| Compound | Space group | System | Method | Result |
|---|---|---|---|---|
| LaFe2Ge | No. 166 | - | r2SCAN | density of states N(E) averaged over approximately E_F ± 0.4 eV 0.783 states/eV per atom; DOS spin polarization near E_F -27.53 %; maximum phonon frequency at Γ (simulation cell) 284.0 cm-1; largest single-site spin moment (m_max) 2.405 μB |
| La6Te4SO | No. 12 | at 2 GPa | PBEsol | density of states N(E) averaged over approximately E_F ± 0.4 eV 0.568 states/eV per atom |
| Ta3W6NbMo2 | No. 71 | - | PBEsol | density of states N(E) averaged over approximately E_F ± 0.4 eV 0.477 states/eV per atom |
| Ta6Cr2MoCo3 | No. 71 | - | HSE06 | density of states N(E) averaged over approximately E_F ± 0.4 eV 0.431 states/eV per atom; DOS spin polarization near E_F 45.69 %; largest single-site spin moment (m_max) 1.774 μB |
| Ba2LaPt3Sn3 | No. 155 | - | MS-PBEl | density of states N(E) averaged over approximately E_F ± 0.4 eV 0.696 states/eV per atom |
| Ga2Al3O8 | No. 12 | - | rVV10 | density of states N(E) averaged over approximately E_F ± 0.4 eV 0.391 states/eV per atom |
| indium antimonide | No. 63 | +3.6% biaxial strain in the (010) plane | r2SCAN+D3(BJ) | density of states N(E) averaged over approximately E_F ± 0.4 eV 0.411 states/eV per atom |
| hexagonal Laves phase Be2Mo | - | - | optPBE-vdW | density of states N(E) averaged over approximately E_F ± 0.4 eV 0.307 states/eV per atom |
| W2IrCu | No. 69 | - | LDA | density of states N(E) averaged over approximately E_F ± 0.4 eV 0.917 states/eV per atom |
| lanthanum dicarbide | No. 69 | - | vdW-DF2 | density of states N(E) averaged over approximately E_F ± 0.4 eV 0.364 states/eV per atom |
| CaCd2GaAl | No. 5 | - | r2SCAN | density of states N(E) averaged over approximately E_F ± 0.4 eV 0.317 states/eV per atom; maximum phonon frequency at Γ (simulation cell) 261.1 cm-1 |
| IrRhPt4Al4 | No. 12 | - | r2SCAN | density of states N(E) averaged over approximately E_F ± 0.4 eV 0.225 states/eV per atom; maximum phonon frequency at Γ (simulation cell) 403.8 cm-1; energy of mixing ΔE_mix (reference states: RhPt2Al2 and IrPt2Al2, both in space group P-3m1) 0.321 meV atom⁻¹ |